{"formula": "tetragonal cadmium diarsenide", "sg": "I4_122, No. 98", "case": "+2% (110) biaxial strain", "xc": "WC", "volume per atom [A^3/atom]": 26}
{"formula": "trigonal CSi4Sn", "sg": "P3m1, No. 156", "xc": "DFT (LDA)", "volume per atom [A^3/atom]": 17}
{"formula": "tetragonal AuCu2Mg", "sg": "I-4m2, No. 119", "xc": "hybrid DFT (HSE06)", "volume per atom [A^3/atom]": 15}
{"formula": "tetragonal AuNb8", "sg": "I4/mmm, No. 139", "xc": "GFN1-xTB (tight binding)", "volume per atom [A^3/atom]": 18}
{"formula": "tetragonal CHf4P", "sg": "I4_1md, No. 109", "xc": "MS0", "volume per atom [A^3/atom]": 18}
{"formula": "monoclinic SSe5Zr2", "sg": "Pm, No. 6", "xc": "r2SCAN+D3(BJ)", "volume per atom [A^3/atom]": 23}
{"formula": "monoclinic C6HfZr5", "sg": "C2/m, No. 12", "xc": "PET-OMAD-S (machine-learned potential)", "volume per atom [A^3/atom]": 13}
{"formula": "tetragonal Ga2WZn", "sg": "I-4m2, No. 119", "xc": "DFT-PBEsol", "volume per atom [A^3/atom]": 14}
{"formula": "orthorhombic Ca2Co2CuO5", "sg": "Amm2, No. 38", "xc": "DFT (r2SCAN)", "volume per atom [A^3/atom]": 12}
{"formula": "tetragonal C5TaTi4", "sg": "I4/m, No. 87", "xc": "HSEsol+SOC", "volume per atom [A^3/atom]": 10}
{"formula": "trigonal Ag2ClI", "sg": "P3m1, No. 156", "xc": "DFT (r2SCAN)", "volume per atom [A^3/atom]": 31}
{"formula": "monoclinic Ge4Pt3Si", "sg": "Pm, No. 6", "xc": "r2SCAN+rVV10", "volume per atom [A^3/atom]": 18}